Calculated properties

FeNi2Ir3 (space group No. 12) by DFT (r2SCAN) → average volume of iron atoms by Bader partitioning 9.8 Å3, average volume of nickel atoms by Bader partitioning 10.4 Å3, average volume of iridium atoms by Bader partitioning 15.5 Å3
Fr3TlAs2 (space group No. 72) by r2SCAN+rVV10 → average volume of francium atoms by Bader partitioning 46.1 Å3, average volume of thallium atoms by Bader partitioning 26.8 Å3, average volume of arsenic atoms by Bader partitioning 43.2 Å3
Cs2InPu3O12 (space group No. 12) by r2SCAN+U → average volume of cesium atoms by Bader partitioning 40.2 Å3, average volume of indium atoms by Bader partitioning 11.6 Å3, average volume of plutonium atoms by Bader partitioning 13.8 Å3, average volume of oxygen atoms by Bader partitioning 16.2 Å3
SiS2 (silicon disulfide) (space group No. 24) by DFT (r2SCAN) → average volume of silicon atoms by Bader partitioning 6.0 Å3, average volume of sulfur atoms by Bader partitioning 29.4 Å3
Pu3BrCl7 (space group P3m1) by r2SCAN+rVV10 → average volume of plutonium atoms by Bader partitioning 21.8 Å3, average volume of bromine atoms by Bader partitioning 37.0 Å3, average volume of chlorine atoms by Bader partitioning 34.9 Å3
RbAgRuBr6 (space group No. 5) by r2SCAN+rVV10 → average volume of rubidium atoms by Bader partitioning 29.3 Å3, average volume of silver atoms by Bader partitioning 20.3 Å3, average volume of ruthenium atoms by Bader partitioning 14.1 Å3, average volume of bromine atoms by Bader partitioning 37.0 Å3
Fe2TaSi (space group No. 63) by DFT (r2SCAN) → average volume of iron atoms by Bader partitioning 12.4 Å3, average volume of tantalum atoms by Bader partitioning 14.2 Å3, average volume of silicon atoms by Bader partitioning 13.2 Å3
TiNbZn (space group P4/nmm) by DFT (r2SCAN) → average volume of titanium atoms by Bader partitioning 12.5 Å3, average volume of niobium atoms by Bader partitioning 19.2 Å3, average volume of zinc atoms by Bader partitioning 17.7 Å3
SnBi3 (space group No. 59) by r2SCAN+rVV10 → average volume of tin atoms by Bader partitioning 30.3 Å3, average volume of bismuth atoms by Bader partitioning 34.5 Å3
ThGe2 (thorium digermanide) (space group No. 63) by DFT (r2SCAN) → average volume of thorium atoms by Bader partitioning 23.3 Å3, average volume of germanium atoms by Bader partitioning 23.7 Å3
C10H14O2 (space group P21/c) by r2SCAN+rVV10 → average volume of carbon atoms by Bader partitioning 9.7 Å3, average volume of hydrogen atoms by Bader partitioning 6.5 Å3, average volume of oxygen atoms by Bader partitioning 13.4 Å3
RhF3 (rhodium trifluoride) (space group No. 36) by DFT (r2SCAN) → average volume of rhodium atoms by Bader partitioning 12.4 Å3, average volume of fluorine atoms by Bader partitioning 13.2 Å3
CaCu2F8 (space group No. 97) by DFT (r2SCAN) → average volume of calcium atoms by Bader partitioning 11.3 Å3, average volume of copper atoms by Bader partitioning 8.9 Å3, average volume of fluorine atoms by Bader partitioning 14.1 Å3
Pt5Sn (space group No. 155) by DFT (r2SCAN) → average volume of platinum atoms by Bader partitioning 16.5 Å3, average volume of tin atoms by Bader partitioning 13.4 Å3
BaPd4B (space group No. 62) by DFT (r2SCAN) → average volume of barium atoms by Bader partitioning 23.2 Å3, average volume of palladium atoms by Bader partitioning 18.5 Å3, average volume of boron atoms by Bader partitioning 7.3 Å3
Rh3Zn3Sb (space group R-3m) by DFT (r2SCAN) → average volume of rhodium atoms by Bader partitioning 17.6 Å3, average volume of zinc atoms by Bader partitioning 12.6 Å3, average volume of antimony atoms by Bader partitioning 19.3 Å3